Compound & Space group & Functional & Real permittivity ε′ at 633 nm & Imaginary relative permittivity (2nk) at 633 nm \\
\hline
BiSn$_2$Mg & P2$_1$/m & r²SCAN+rVV10 & -23 & 33 \\
FeCuP6 & C2/m & r2SCAN meta-GGA & 12 & 17 \\